Computed values

crystal, space group, system, expt., method, remark, result
Tb3Au3Ga8, No. 71, -, -, RPBE, −0.85 eV on another face, E_ads of CO (RPBE) -0.64 eV
TaNiP, No. 62, -, -, r²SCAN, -, shear modulus 106 GPa; E-modulus 277 GPa
Na4CuO3, No. 9, (010) surface plane, -, r²SCAN, -, E_surf 0.67 J m⁻²
C14 ZrFe2, -, -, "ZrFe2 (C15 Laves, Fd-3m): density 7614 kg/m³ (polycrystal, X-ray density)", r²SCAN, -, density 7.49 g/cm^3; decomposition energy (negative if stable) -78 meV/atom; cohesive energy per atom 5.20 eV atom⁻¹; D(E_F) 0.57 per eV per atom